formula & symmetry & system & method & remark & Seebeck coefficient at 900 K (doping 1e+18 per cm³) [μV/K] & Seebeck coefficient at 900 K (doping 1e+19 per cm³) [μV/K] & Seebeck coefficient at 900 K (doping 1e+20 per cm³) [μV/K] & Seebeck coefficient at 900 K (doping 1e+21 per cm³) [μV/K] \\
\hline
ThNiSn & F-43m & electrons & HSE06+SOC & - & -32 & -62 & -207 & -112 \\
CaPdF6 & No. 148 & holes & HSE06+SOC & The holes are so heavy that they may hop rather than move in bands, which the calculation assumes & 893 & 694 & 496 & 296 \\
AgZnAlF6 & No. 163 & holes & HSE06+SOC & The holes are so heavy that they may hop rather than move in bands, which the calculation assumes & 869 & 670 & 472 & 272 \\
ZnIn2TeSe3 & No. 1 & holes & HSE06+SOC & - & 614 & 418 & 236 & 107 \\